r2SCAN run on Sr2BiNbO6 (I4/m, no. 87) finished: E_form = -2.7 eV/atom